First-principles data

SiO2 (space group P6322, hexagonal), under biaxial strain of -1.2% in the (10-10) plane by GGA-PBE (remark: doubtful) -> E(ε) − E(0) 2.436 meV/atom, mean biaxial stress (tension positive) -2.006 GPa
WMoO6 (space group Fm-3m, cubic), under biaxial strain of +3% in the (001) plane by PET-OMat-S (machine-learned potential) -> E(ε) − E(0) 41.31 meV/atom, mean biaxial stress (tension positive) 14.33 GPa
Ge3Si7 (space group R3m, rhombohedral), under biaxial strain of -1.6% in the (010) plane by PET-OMAD-S (machine-learned potential) -> E(ε) − E(0) 5.444 meV/atom, mean biaxial stress (tension positive) -2.647 GPa
graphite (C) (space group P63/mmc), +2% biaxial strain in the (0001) plane by vdW-DF -> E(ε) − E(0) 24.73 meV/atom, mean biaxial stress (tension positive) 20.34 GPa
Ga2InN3 (space group R3, rhombohedral), uniaxial [0001] strain of +1.6%, laterally clamped by GFN1-xTB (tight binding) -> E(ε) − E(0) 1.972 meV/atom, applied uniaxial stress (σ > 0 for tension) 2.724 GPa
W3Mo (space group P2/m, monoclinic), +4.5% shear, axes [001] and [010] by PET-OMat-S (machine-learned potential) -> E(ε) − E(0) 13.41 meV/atom, τ 5.968 GPa
Hf4N3 (space group I4/mmm, tetragonal), (001) in-plane biaxial strain of +1%, no out-of-plane cell relaxation by SevenNet-l3i5 (machine-learned potential) -> E(ε) − E(0) 4.256 meV/atom, mean biaxial stress (tension positive) 5.001 GPa
WMoS4 (space group R3m, rhombohedral), +1.5% uniaxial strain parallel to [1-100] by MACE-MPA-0+D3(BJ) (machine-learned potential) -> E(ε) − E(0) 3.242 meV/atom, applied uniaxial stress (σ > 0 for tension) 3.914 GPa
GeSi3 (space group R3m, rhombohedral), under biaxial strain of -0.75% in the (0001) plane by GGA-PBEsol -> E(ε) − E(0) 1.568 meV/atom, mean biaxial stress (tension positive) -1.592 GPa
MnFe6Pt2Pd (space group P4mm, tetragonal), -0.5% uniaxial strain parallel to [001] by SevenNet-l3i5 (machine-learned potential) (remark: doubtful: it relaxed to a cell whose proportions differ from the given one's by over 8%) -> E(ε) − E(0) 0.020 meV/atom, applied uniaxial stress (σ > 0 for tension) -0.123 GPa
Ti3W3Ru7 (space group R3m, rhombohedral), under biaxial strain of +2.4% in the (0001) plane by PET-OMat-S (machine-learned potential) -> E(ε) − E(0) 17.19 meV/atom, mean biaxial stress (tension positive) 7.351 GPa
Pb2ZrTiO6 (space group I4mm, tetragonal), under biaxial strain of -1.6% in the (001) plane by PET-MAD-S 1.6 (machine-learned potential) -> E(ε) − E(0) 4.113 meV/atom, mean biaxial stress (tension positive) -2.648 GPa
SnPtSe4, 2D sheet, -1.2% in-plane uniaxial strain perpendicular to the shortest lattice vector by DFT-LDA -> E(ε) − E(0) 1.405 meV/atom, uniaxial stress (tension positive) -0.836 N/m
InGaZnO4 (space group R3m, rhombohedral), uniaxial [0001] strain of -3.6%, laterally clamped by PET-OMAD-S+D3(BJ) (machine-learned potential) -> E(ε) − E(0) 12.79 meV/atom, applied uniaxial stress (σ > 0 for tension) -10.15 GPa
GeBi2Te4 (space group R3m, rhombohedral), under biaxial strain of +3% in the (0001) plane by r2SCAN+rVV10 -> E(ε) − E(0) 12.23 meV/atom, mean biaxial stress (tension positive) 1.942 GPa
MnFePd6 (space group P4/mmm, tetragonal), (001) in-plane biaxial strain of +1.5%, no out-of-plane cell relaxation by PET-OMat-S (machine-learned potential) -> E(ε) − E(0) 6.512 meV/atom, mean biaxial stress (tension positive) 4.508 GPa
CuAlCl4 (space group P2/m), +2.4% uniaxial strain along [100] by PBE+D3(BJ) -> E(ε) − E(0) 0.586 meV/atom, applied uniaxial stress (σ > 0 for tension) 0.515 GPa
cubic WO3, (110) in-plane biaxial strain of +1.5%, no out-of-plane cell relaxation by GGA-PBE -> E(ε) − E(0) 10.38 meV/atom, mean biaxial stress (tension positive) 7.571 GPa
TaReMo2P4 (space group Pmm2, orthorhombic), under biaxial strain of +1% in the (001) plane by PET-MAD-S 1.6 (machine-learned potential) -> E(ε) − E(0) 3.606 meV/atom, mean biaxial stress (tension positive) 3.920 GPa
NbSiC2 (space group R3m, rhombohedral), +6.75% shear, axes [1-100] and [11-20] by PET-OMAD-S (machine-learned potential) -> E(ε) − E(0) 19.61 meV/atom, τ 7.763 GPa
HfZrO4 (space group Pmmn, orthorhombic), +0.5% uniaxial strain parallel to [100] by DFT-LDA -> E(ε) − E(0) 0.187 meV/atom, applied uniaxial stress (σ > 0 for tension) 1.307 GPa
fluorite ThO2, +3.6% shear, axes [001] and [110] by PET-MAD-S 1.6 (machine-learned potential) -> E(ε) − E(0) 3.424 meV/atom, τ 2.005 GPa
CdZnTe2 (space group P-4m2), -3% biaxial strain in the (001) plane, other dimensions held by SevenNet-0 (machine-learned potential) -> E(ε) − E(0) 15.52 meV/atom, mean biaxial stress (tension positive) -2.759 GPa
Hf2SnSiO8 (space group I-4m2), +2.4% uniaxial strain along [110] by GGA-PBE -> E(ε) − E(0) 2.805 meV/atom, applied uniaxial stress (σ > 0 for tension) 3.120 GPa